{"compound": "SiF + H → HF + Si (all species adsorbed on Si-terminated PtSi(011), cell axes b < a < c)", "method": "r2SCAN+rVV10//rev-vdW-DF2", "remark": "not checked against measurements", "reaction energy for separately adsorbed reactants and products [eV]": 2.09}
{"compound": "bond scission step c-[C(CHC)CCCHCH]* → c-[CCCCHCH]* + CHC* on Ru(10-15)", "method": "r2SCAN+rVV10//rev-vdW-DF2", "remark": "not checked against measurements", "reaction energy for separately adsorbed reactants and products [eV]": 0.02}
{"compound": "amorphous TiO2 surface with an OH density of 4.1 nm⁻²", "system": "reaction O-H* + MoCl5 → O-MoCl4* + HCl at a full inhibitor layer of acetic acid (bound by AcOH + OH* → C2H3O2* + H2O; 4.1 per nm²), less one molecule per cell,, 1.46 nm² cell", "method": "HSE06-D3(BJ)//r2SCAN+rVV10", "remark": "not checked against measurements; one patch of a glass that a learned potential made", "reaction energy between isolated reactants and isolated products [eV]": -1.27}
{"compound": "reaction cyclo[CH2CH2CH2CHCH]* → cyclo[CH2CH2CHCHCH]* + H* on Si-terminated C49-TiSi2(021) (axes a < c < b)", "method": "rev-vdW-DF2", "remark": "not checked against measurements", "reaction energy for separately adsorbed reactants and products [eV]": 0.35}
{"compound": "C2(ads) → 2 C(ads) on W(110)", "method": "RPBE//rev-vdW-DF2", "remark": "not checked against measurements", "reaction energy for separately adsorbed reactants and products [eV]": 0.37}
{"compound": "clean (100)-oriented TiN surface", "system": "reaction APTES → C9H22NO3Si* + H* (by C-H scission, with the H going to the surface's N; APTES = (3-aminopropyl)triethoxysilane), 1.16 nm² cell", "method": "optB88-vdW//r2SCAN+rVV10", "remark": "not checked against measurements", "reaction energy from the separated reactants to the adsorbed products [eV]": -1.76}
{"compound": "amorphous Al2O3 surface with an OH density of 7.2 nm⁻²", "system": "reaction [C4H9O3P]H* + HfCl4 → [C4H9O3P]HfCl3* + HCl at a full inhibitor layer of butylphosphonic acid (bound by BuPO3H2 + OH* → PC4H10O3* + H2O; 5.4 per nm²), 1.11 nm² cell", "method": "optB88-vdW//r2SCAN+rVV10", "remark": "not checked against measurements; a product has no bond to the surface, and might desorb; one patch of a glass that a learned potential made; other bonds change too; the reference layer relaxed to a lower form; the slab has a lower form", "reaction energy between isolated reactants and isolated products [eV]": 0.23}
{"compound": "hydroxylated ZrO2(-111) in the monoclinic phase, with 4.5 bridging OH/nm²", "system": "reaction O-H* + Hf(NMe2)4 → O-Hf(NMe2)3* + HNMe2 (Hf(NMe2)4 = tetrakis(dimethylamido)hafnium), 1.33 nm² cell", "method": "rev-vdW-DF2//r2SCAN+rVV10", "remark": "not checked against measurements", "reaction energy between isolated reactants and isolated products [eV]": -2.75}
{"compound": "dissociation step cyclo[C(CH2CH3)(SiI)CHCHCHCH]_ads → CpEt_ads + SiI_ads on the CoSi2(111) slab terminated by Si", "method": "RPBE//rev-vdW-DF2", "remark": "not checked against measurements", "reaction energy for separately adsorbed reactants and products [eV]": -0.58}
{"compound": "the reaction MoOCl4* + AlH2* → MoOCl3* + AlH2Cl* on Mo(110)", "method": "r2SCAN+rVV10//rev-vdW-DF2", "remark": "this method puts whole depositions too far uphill", "reaction energy for separately adsorbed reactants and products [eV]": -0.90}
{"compound": "reaction Rh(C2H4)2(acac)* + O* → Rh(C2H4)2* + CH3C(O)2CHC(CH3)O* on Rh(111)", "system": "acac: acetylacetonate", "method": "r2SCAN+rVV10//rev-vdW-DF2", "remark": "this method puts whole depositions too far uphill; the slab's lower magnetic state isn't used", "reaction energy for separately adsorbed reactants and products [eV]": 1.00}
{"compound": "Si(100)-(2×1):H with one H on each dimer atom", "system": "etch step (*Si)2(*SiH)SiH + F(g) → (*Si)2(*SiH)Si• + HF(g) (F• taking H), 1.18 nm² cell", "method": "RPBE//r2SCAN+rVV10", "remark": "not checked against measurements", "ΔE (separated reactants → separated products) [eV]": -2.61, "reaction energy from the separated reactants to the adsorbed products, before desorption [eV]": -2.60, "product desorption energy [eV]": -0.01}
{"compound": "the reaction cyclo[CCHCHCHCH]* → CHCHCHCHC* on Ni/Si-terminated NiSi(010) (axes b < a < c)", "method": "rev-vdW-DF2", "remark": "not checked against measurements; the surface itself rearranges", "reaction energy for separately adsorbed reactants and products [eV]": -0.34}
{"compound": "fragmentation of Ir(111)-bound BH2OC(CF3)(CHC(CF3)(O)) into BH2 and hexafluoroacetylacetonate (hfac) adsorbates", "system": "hfac: hexafluoroacetylacetonate", "method": "optB88-vdW//rev-vdW-DF2", "remark": "not checked against measurements; a bond is so stretched that an adsorbate may be little more than its pieces", "reaction energy for separately adsorbed reactants and products [eV]": 0.18}
{"compound": "a-C:H with a hydrogen content of 36 at.% (simulation cell C96H54)", "system": "reaction C=C + HF → C(F)-CH of one molecule with one C=C bond, at one 1.32 Å bond picked as typical, with the attacked C bonded to 3 C, and the double bond's other C to 3 C at angles of 116° and 126° to the bond", "method": "r2SCAN on r2SCAN+rVV10 geometries", "remark": "the same calculation in r2SCAN+rVV10 missed its lab check on reaction energies; the glass is a bond-switching model", "energy of the product minus that of the free molecule plus the empty glass [eV]": 0.65}
{"compound": "amorphous InGaZnO4 surface with an OH density of 6.9 nm⁻²", "system": "reaction [C4H9S]* + HfCl4 → Cl* + [C4H9S]HfCl3 at a full inhibitor layer of butanethiol (bound by BuSH + OH* → C4H9S* + H2O; 5.2 per nm²), less one molecule per cell,, 1.16 nm² cell", "method": "r2SCAN+rVV10", "remark": "not checked against measurements; one patch of a glass that a learned potential made; the slab has a lower form", "reaction energy between isolated reactants and isolated products [eV]": 0.57}
{"compound": "reaction Ta(Cp)* + H* → Ta* + CpH* on Si-terminated TaSi2(10-12)", "method": "rev-vdW-DF2", "remark": "this method puts whole depositions too far uphill", "reaction energy for separately adsorbed reactants and products [eV]": 2.39}
{"compound": "amorphous HfO2 surface with an OH density of 6.7 nm⁻²", "system": "reaction [C2H5S]* + Hf(NMe2)4 → NMe2* + [C2H5S]Hf(NMe2)3 (Hf(NMe2)4 = tetrakis(dimethylamido)hafnium) at a full inhibitor layer of ethanethiol (bound by EtSH + OH* → C2H5S* + H2O; 3.3 per nm²), 1.19 nm² cell", "method": "rev-vdW-DF2//r2SCAN+rVV10", "remark": "not checked against measurements; in the adsorbed product the ligand only bridges to the surface; one patch of a glass that a learned potential made", "reaction energy from the separated reactants to the adsorbed products [eV]": -0.43}
{"compound": "dissociation of adsorbed CH2NH2 into adsorbed CH2NH and H on the Al/Ir-terminated IrAl(110) surface", "method": "rev-vdW-DF2", "remark": "not checked against measurements", "reaction energy for separately adsorbed reactants and products [eV]": -0.23}
{"compound": "N–O bond cleavage in adsorbed NO, leaving N* and O*, on θ-CuAl2(001) with Al termination", "method": "rev-vdW-DF2", "remark": "not checked against measurements", "reaction energy for separately adsorbed reactants and products [eV]": -3.63}
{"compound": "the reaction AlBr2Cl* → AlBr2* + Cl* on Al-terminated γ-TiAl(110)", "method": "rev-vdW-DF2", "remark": "this method puts whole depositions too far uphill", "reaction energy for separately adsorbed reactants and products [eV]": 0.11}
{"compound": "amorphous Zr2Al2O7", "system": "reaction Zr-O + HF → Zr-F + H-O of one molecule with one Zr-O bond, at one 2.28 Å bond picked as typical, with the attacked Zr bonded to 8 O, and the leaving O to 2 Al and 2 Zr at angles of 99°, 102° and 135° to the bond", "method": "r2SCAN+rVV10", "remark": "this method missed its lab check on reaction energies; a learned potential made the glass; other bonds change too; the search is unsure in glasses with a metal; the molecule falls apart with no barrier; the attacked bond doesn't fully break", "energy of the product minus that of the free molecule plus the empty glass [eV]": 0.39}
{"compound": "reaction W(CH3NCH2)(N(CH3)2)* → W(N(CH3)2)* + CH3NCH2* on Si-terminated tetragonal WSi2(112)", "method": "RPBE//rev-vdW-DF2", "remark": "this method puts whole depositions too far uphill; the surface itself rearranges", "reaction energy for separately adsorbed reactants and products [eV]": 0.20}
{"compound": "Al(CH3CH(CH2)CH3)I* → Al(CH3CH(CH2)CH3)* + I* on the Al/Sc-terminated Al3Sc(111) surface", "method": "RPBE//rev-vdW-DF2", "remark": "this method puts whole depositions too far uphill", "reaction energy for separately adsorbed reactants and products [eV]": -0.10}